DFT results

With r2SCAN+rVV10, we obtain for a top Mg atom (originally bonded to 5 F) carrying 2 Cl (the surface has 2 F fewer) on (110) surface of MgF2 (1.58 nm² cell) (remark: a state may be metastable) an atomic charge of Mg from Bader analysis of 1.78 e, an overall QTAIM (Bader) charge of the ligands of -1.68 e, a distance the Mg atom is displaced outwards of 0.11 Å, a shortest Mg–surface bond length of 1.94 Å and a remaining back-bond count of the Mg atom to the surface of 4. Calculations on the aqueous cleavage of the Si-O bond of Si(OSiH3)3-OH (a cluster model of SiO2) by HF with HCl (3 further explicit waters, etchant at 1 mol/L, its parts already together, associative path) with ωB97M-V/SMD//B3LYP-D4 (remark: this method missed its lab check; in ωB97M-V/SMD it lies below a neighboring minimum, so is no barrier from that side) yield a relative free energy of the second transition structure (H transfer) at 25 °C, with the sum of the isolated reactants set to zero of 42.4 kJ/mol, a Gibbs energy ΔG of transition state 3 (hydrogen transfer step) with respect to infinitely separated reactants at 25 °C of 38.5 kJ/mol and a relative Gibbs energy of TS4 (hydrogen transfer, 25 °C, separated reactants taken as zero) of 39.4 kJ/mol. With scalar-relativistic r2SCAN, we obtain for the helium–tin neutral-atom pair in isolation (lowest electronic state found, the interaction energy over the bare nuclei's repulsion) (remark: not checked against measurements) a V(r)/[Z₁Z₂e²/(4πε₀r)] at a separation of 1.4 Å of 0.00400, a V(r)/[Z₁Z₂e²/(4πε₀r)] at a separation of 1.5 Å of 0.00287, a V(r)/[Z₁Z₂e²/(4πε₀r)] at a separation of 1.6 Å of 0.00206, a V(r)/[Z₁Z₂e²/(4πε₀r)] at a separation of 1.8 Å of 0.00107, a V(r)/[Z₁Z₂e²/(4πε₀r)] at a separation of 2 Å of 0.000558 and a V(r)/[Z₁Z₂e²/(4πε₀r)] at a separation of 2.2 Å of 0.000285. Calculations on the gas-phase dissociation Zr(OEt)⁻ → Zr + OEt⁻ with ωB97M-V//ωB97X-D3(BJ) (remark: not checked against measurements; an atom's spin-orbit lowering may be too small) yield a dissociation energy D_0 of 3.50 eV. With HSE06 + one-dimensional multiphonon theory, we obtain for Rh substituting for Si in 4H-silicon carbide (on the hexagonal site of Si, net spin 2 μB at charge -1 and 3 μB at charge -2) (remark: such values missed their lab check badly, and real capture can be far faster) a direct multiphonon electron capture cross-section at 300 K, charge state -1 of 2.7e-17 cm², a direct multiphonon electron capture cross-section at 150 K, charge state -1 of 7.6e-18 cm², a direct multiphonon electron capture cross-section at 450 K, charge state -1 of 4.9e-17 cm², a nonradiative electron capture coefficient at 300 K, direct multiphonon emission, for a center initially in charge state -1 of 5.4e-10 cm³/s and an E_σ for electron capture near 300 K, initial charge state q = -1 of 0.04 eV. With rev-vdW-DF2, we obtain for V substituting for Mo in a free-standing 2H-MoS2 monolayer a q at E_F = E_VBM + E_g/2 of -1 e. With PBEsol on rescaled r2SCAN geometries, we obtain for a freestanding 0.45 nm (110) film of molybdenum disilicide in I4/mmm (2 atomic layers, 300 K, current along [1-10]) (remark: not checked against measurements) a ballistic electrical conductance per unit transverse length of 4.23 G₀/nm, a ballistic conductance per unit area of 0.725 ×10¹⁵ S/m², a ballistic G/A as a fraction of the bulk value of 5.96 and a conductivity normalised by its bulk value at the same constant τ of 4.48. Calculations on the aluminum–selenium neutral-atom pair in isolation (lowest electronic state found, relative to the separate atoms) with scalar-relativistic r2SCAN (remark: not checked against measurements) yield an E_int at R = 0.5 Å of 900.2 eV, an E_int at R = 0.7 Å of 300.0 eV, an E_int at R = 0.8 Å of 180.2 eV, an E_int at R = 0.9 Å of 113.8 eV, an E_int at R = 1 Å of 74.65 eV and an E_int at R = 1.1 Å of 49.88 eV. Calculations on the gas-phase dissociation AlH2(nBu)⁻ → AlH2 + nBu⁻ with ωB97M-V//ωB97X-D3(BJ) (remark: not checked against measurements) yield a dissociation energy D_0 of 3.54 eV. Calculations on an O atom (bonded to 3 Al at 1.75 to 1.86 Å; 0.8 Å into the amorphous Al2O3 from the interface) in a stack of Al2O3 (amorphous) on (001) SnO with HSE06 ΔSCF on HSE06+D3(BJ) geometries (remark: atoms' shifts narrowly missed their lab check; one small model of the interface; includes this model's interface dipole) yield a ΔBE(O 1s) vs. the SnO interior mean of 1.43 eV. With HSE06 (relaxed in HSE06) + transition-state theory with r2SCAN prefactors, we obtain for interstitial H in amorphous InGaZnO4 (cooled at 270 K/ps) (mean over samples) (remark: a learned potential made the glass; the activation energy is too high, to judge by measurements) a log10 D (cm²/s) at 100 °C, q = +1 of -19.1, a log10 D (cm²/s) at 200 °C, q = +1 of -15.4, a log10 D (cm²/s) at 300 °C, q = +1 of -12.9 and a log10 D (cm²/s) at 400 °C, q = +1 of -11.2. With DFT-PBEsol, we obtain for atomic hydrogen adsorbed on the (0001) surface of ruthenium in P63/mmc (unreconstructed, with the A step (close-packed, with a square microfacet), on the vicinal (01-19) surface with terraces 10.5 Å wide on average, between A and B steps in turn, one H per 8.1 Å of step, with H in the terrace's middle, in an hcp hollow, bonded to 3 Ru of the terrace) a vertical distance above the unrelaxed terrace plane of 1.02 Å and a shortest H-Ru interatomic distance of 1.88 Å. Calculations on gaseous Mo(CO)5(N2)⁺ (doublet, cation of: pentacarbonyl(dinitrogen)molybdenum) with ωB97X-D3(BJ) yield a min. Mo-C distance (centre to ligand) of 2.079 Å, a longest centre–ligand distance r_max(Mo–C) of 2.108 Å, a molybdenum–nitrogen distance (centre to ligand) of 2.211 Å, a θ_min(C–Mo–C) of 85 °, a widest angle at molybdenum between two Mo–C bonds of 179 ° and a smallest angle between Mo–C and Mo–N bonds at the same Mo atom of 90 °. Calculations on a Ga atom (bonded to 6 O at 1.93 to 2.24 Å) in amorphous Ga2O3 (defect-free, quenched sample 2) with HSE06 on r2SCAN geometries (remark: such values missed their lab check; a learned potential made the glass) yield a quadrupole interaction constant C_Q of the ⁷¹Ga nucleus of -10.4 MHz. Calculations on the gas-phase oxidative addition IrCl(CO)3 + NH3 → IrH(NH2)Cl(CO)3 with transition-state theory with Eckart tunneling on r2SCAN-D4//ωB97X-D3(BJ) (remark: the same calculation in ωB97M-V missed its lab check on rates; may be far slower at low pressure) yield a log₁₀ of the rate coefficient in cm³ molecule⁻¹ s⁻¹ at 100 °C in the high-pressure limit of -34.2, a log₁₀ of the rate coefficient in cm³ molecule⁻¹ s⁻¹ at 200 °C in the high-pressure limit of -29.9, a log₁₀ of the rate coefficient in cm³ molecule⁻¹ s⁻¹ at 300 °C in the high-pressure limit of -27.0 and a log₁₀ of the rate coefficient in cm³ molecule⁻¹ s⁻¹ at 400 °C in the high-pressure limit of -24.9. With HSE06+rVV10 on r2SCAN+rVV10 geometries, we obtain for lone silver adatom on suspended monolayer 1H-MoSe2 with one oxygen dopant replacing an Se atom of the upper face (remark: not checked against measurements) a ΔE‡ for downward passage through the sheet, relative to the landing site on the upper face of 3.57 eV and an E_a for penetration of the sheet from below, from the landing site of 3.48 eV.